Calculated properties

| compound | space group | case | functional | remark | result |
|---|---|---|---|---|---|
| metallic rhodium | Fm$\bar{3}$m | in tension along [100], other stresses relaxed | r2SCAN meta-GGA | run without spin, though a magnetic state lies lower at the highest stress; past the first instability in r2SCAN | σ$_{true}$ at 12.5% tensile strain 30.5 GPa; σ$_{true}$ at 15% tensile strain 32.6 GPa; σ$_{true}$ at 17.5% tensile strain 33.6 GPa; σ$_{true}$ at 20% tensile strain 34.5 GPa; σ$_{true}$ at 22.5% tensile strain 35.2 GPa; σ$_{true}$ at 25% tensile strain 35.9 GPa |
| SrTiO3 | Pm-3m | cubic perovskite structure, in tension along [100], other stresses relaxed | RPBE | in r2SCAN the structure is unstable, or nearly so, even before it's strained | σ$_{true}$ at 1% tensile strain 2.25 GPa; σ$_{true}$ at 2.5% tensile strain 5.23 GPa; σ$_{true}$ at 5% tensile strain 9.21 GPa; σ$_{true}$ at 7.5% tensile strain 12.3 GPa; σ$_{true}$ at 10% tensile strain 14.5 GPa; σ$_{true}$ at 12.5% tensile strain 16.1 GPa |
| zirconium mononitride | Fm$\bar{3}$m | in tension along [100], other stresses relaxed | RPBE | - | σ$_{true}$ at 1% tensile strain 4.20 GPa; σ$_{true}$ at 2.5% tensile strain 9.72 GPa; σ$_{true}$ at 5% tensile strain 17.1 GPa; σ$_{true}$ at 7.5% tensile strain 22.2 GPa |
| RuAl | Pm-3m | in uniaxial strain normal to (111), lateral lattice held | RPBE | past the first instability in r2SCAN | σ$_{true}$ at 18% tensile strain 27.7 GPa; σ$_{true}$ at 21% tensile strain 28.1 GPa; σ$_{true}$ at 24% tensile strain 28.0 GPa; σ$_{true}$ at 27% tensile strain 28.2 GPa; σ$_{true}$ at 30% tensile strain 28.3 GPa; σ$_{true}$ at 33% tensile strain 28.3 GPa |
| tantalum metal | Im$\bar{3}$m | under a constant hydrostatic pressure of 4 GPa, in tension along [111], other stresses relaxed, stress and strain counted from the hydrostatic state | RPBE | - | σ$_{true}$ at 10% tensile strain 12.6 GPa; σ$_{true}$ at 12.5% tensile strain 14.5 GPa; σ$_{true}$ at 15% tensile strain 17.1 GPa; σ$_{true}$ at 17.5% tensile strain 19.5 GPa; σ$_{true}$ at 20% tensile strain 21.9 GPa |
| cobalt disilicide | Fm$\bar{3}$m | fluorite-type structure, under a constant hydrostatic pressure of 4 GPa, in tension along [111], other stresses relaxed, stress and strain counted from the hydrostatic state | RPBE | - | σ$_{true}$ at 10% tensile strain 11.2 GPa; σ$_{true}$ at 12.5% tensile strain 15.5 GPa; σ$_{true}$ at 15% tensile strain 19.8 GPa; σ$_{true}$ at 17.5% tensile strain 23.7 GPa; σ$_{true}$ at 20% tensile strain 26.9 GPa; σ$_{true}$ at 22.5% tensile strain 29.4 GPa |
| AlN | P63mc | ordered alloy with Sc on 1 of 2 Al sites, wurtzite structure, neutral AlScN2 cell of symmetry P3m1, Sc fills whole (0001) planes, in tension along [0001], other stresses relaxed | r2SCAN meta-GGA | - | σ$_{true}$ at 1% tensile strain 1.35 GPa; σ$_{true}$ at 2.5% tensile strain 3.70 GPa; σ$_{true}$ at 5% tensile strain 8.34 GPa; σ$_{true}$ at 7.5% tensile strain 13.6 GPa; σ$_{true}$ at 10% tensile strain 18.9 GPa; σ$_{true}$ at 12.5% tensile strain 23.8 GPa |
| copper | Fm$\bar{3}$m | in uniaxial strain normal to (110), lateral lattice held | DFT (PBEsol) | past the first instability in r2SCAN | σ$_{true}$ at 15% tensile strain 19.7 GPa; σ$_{true}$ at 18% tensile strain 20.9 GPa; σ$_{true}$ at 21% tensile strain 21.8 GPa; σ$_{true}$ at 24% tensile strain 22.4 GPa; σ$_{true}$ at 27% tensile strain 22.8 GPa; σ$_{true}$ at 30% tensile strain 23.1 GPa |
| NiAl | Pm-3m | in uniaxial strain normal to (111), lateral lattice held | DFT (PBEsol) | - | σ$_{true}$ at 1.2% tensile strain 3.87 GPa; σ$_{true}$ at 3% tensile strain 8.84 GPa; σ$_{true}$ at 6% tensile strain 15.5 GPa; σ$_{true}$ at 9% tensile strain 20.2 GPa; σ$_{true}$ at 12% tensile strain 23.6 GPa |
| gallium(III) arsenide | F$\bar{4}$3m | in tension along [210], other stresses relaxed | RPBE | - | σ$_{true}$ at 15% tensile strain 9.77 GPa; σ$_{true}$ at 17.5% tensile strain 10.6 GPa; σ$_{true}$ at 20% tensile strain 11.1 GPa; σ$_{true}$ at 22.5% tensile strain 11.4 GPa; σ$_{true}$ at 25% tensile strain 11.6 GPa; σ$_{true}$ at 27.5% tensile strain 11.6 GPa |
| ruthenium metal | P6$_{3}$/mmc | in uniaxial strain normal to (0001), lateral lattice held | RPBE | past the first instability in r2SCAN | σ$_{true}$ at 9% tensile strain 37.9 GPa; σ$_{true}$ at 12% tensile strain 44.6 GPa; σ$_{true}$ at 15% tensile strain 48.6 GPa; σ$_{true}$ at 18% tensile strain 50.1 GPa; σ$_{true}$ at 21% tensile strain 49.7 GPa; σ$_{true}$ at 24% tensile strain 48.3 GPa |
| molybdenum | Im$\bar{3}$m | under a constant hydrostatic pressure of 4 GPa, in tension along [111], other stresses relaxed, stress and strain counted from the hydrostatic state | DFT (PBEsol) | - | σ$_{true}$ at 1% tensile strain 2.96 GPa; σ$_{true}$ at 2.5% tensile strain 6.92 GPa; σ$_{true}$ at 5% tensile strain 12.4 GPa; σ$_{true}$ at 7.5% tensile strain 17.2 GPa; σ$_{true}$ at 10% tensile strain 21.4 GPa; σ$_{true}$ at 12.5% tensile strain 24.4 GPa |